DFT results

Formula & Case & Functional & Remark & r(Mo···N) of the scissile bond in the transition structure [Å] & Forming N-H bond distance at the TS [Å] & Magnitude of the TS imaginary frequency with the slab atoms held fixed [1/cm] & Transition-state net Bader charge of the adsorbate [e] & ZPE(TS) − ZPE(reactant state) [eV] \\
\hline
reaction Mo((CH3)3CN)2(N(CH3)2)2* + H* → Mo((CH3)3CN)2(N(CH3)2)* + HN(CH3)2* on Mo(110) precovered with 4.6 H per nm² & periodic surface cell of 1.75 square nanometres & rev-vdW-DF2 & the barrier may be too low, as DFT didn't follow the whole path; DFT didn't follow the whole path & 2.28 & 1.33 & 1115 & -1.40 & -0.01 \\
reaction Mo((CH3)3CN)2(N(CH3)2)2* + H* → Mo((CH3)3CN)2(N(CH3)2)* + HN(CH3)2* on Mo/N-terminated β-Mo2N(001) & - & rev-vdW-DF2 & the program warned about an electronic state; the saddle is only one stage's, and another may be higher; DFT didn't follow the whole path & 2.38 & 1.29 & 894 & -1.26 & 0.04 \\